We ran r²SCAN on one F atom replacing one O atom in a-InGaZnO4 cooled at a rate of 270 K ps⁻¹ (O site with Zn–O = 1.93 Å and In–O = 2.06, 2.13 Å before defect formation) (remark: a learned potential made the glass; not checked against measurements; one site in one model; in a larger cell the conduction band may take its electrons) and found that its transition level ε(−1/+1) measured down from the CBM is -1.20 eV.